Calculations on Ga1 Na1 S2 [#187] with PBE+D3(BJ) yield an enthalpy of formation of -0.28 eV atom⁻¹.